Simulation summary

## monoclinic Ge3Si5 [Cm, no. 8]
PBEsol results
cell length a: 12.93 Å
lattice parameter b: 3.902 Å
length of lattice vector c: 6.746 Å
ρ: 3.551 g/cm³
average nearest-neighbor distance: 2.367 Å
lattice angle β of the conventional cell: 100.0 °

## ScCuMn3O8 [P63mc]
PBE+U results
calculated lowest unoccupied minus highest occupied band energy on the Brillouin-zone sampling grid (can exceed the band gap, 0 if smaller than 0.1 eV): 0.15 eV

## Ge3N4 [Fd-3m], on the lattice of Si3N4
GLLB-SC results
m_h* (harmonic average over directions): 0.887 m_e

## tetragonal SrMnSO2 [P4/mmm, no. 123]
r2SCAN results
density of electronic states g(E) within roughly 0.4 eV on either side of the Fermi level: 0.239 states/eV per atom
maximum site-projected spin moment: 2.749 Bohr magnetons